* rhombohedral MgOsF6 [R-3]: r2SCAN meta-GGA calculated density 5.35 g/cm³, signed distance to the hull of all other phases (positive above) 0 meV/atom, cohesive energy (E_coh) 4.49 eV/atom
* tetragonal AgCuCdSiTe4 [I-4]: r2SCAN meta-GGA calculated density 5.75 g/cm³, signed distance to the hull of all other phases (positive above) 10 meV/atom, cohesive energy (E_coh) 2.92 eV/atom
* tetragonal ordered Mg0.2Cd0.8S [I-4]: r2SCAN+rVV10 calculated density 4.31 g/cm³, signed distance to the hull of all other phases (positive above) 13 meV/atom, cohesive energy (E_coh) 3.20 eV/atom
* orthorhombic BaPd [Cmcm]: r2SCAN meta-GGA calculated density 6.60 g/cm³, signed distance to the hull of all other phases (positive above) 9 meV/atom, cohesive energy (E_coh) 3.65 eV/atom, density of states at the Fermi energy 0.14 per eV per atom
* hexagonal CaHg3 [P63/mmc]: r2SCAN+rVV10 calculated density 11.19 g/cm³, signed distance to the hull of all other phases (positive above) -29 meV/atom, cohesive energy (E_coh) 1.57 eV/atom, density of states at the Fermi energy 0.40 per eV per atom
* tetragonal La5AuIn2 [I4/mcm]: r2SCAN meta-GGA calculated density 7.22 g/cm³, signed distance to the hull of all other phases (positive above) 46 meV/atom, cohesive energy (E_coh) 4.04 eV/atom, density of states at the Fermi energy 1.14 per eV per atom
* orthorhombic LaRu2C2 [Fddd]: r2SCAN meta-GGA calculated density 8.59 g/cm³, signed distance to the hull of all other phases (positive above) 40 meV/atom, cohesive energy (E_coh) 6.55 eV/atom, density of states at the Fermi energy 0.51 per eV per atom
* cubic Tb2V2O7 [Fd-3m]: r2SCAN meta-GGA calculated density 7.01 g/cm³, signed distance to the hull of all other phases (positive above) 62 meV/atom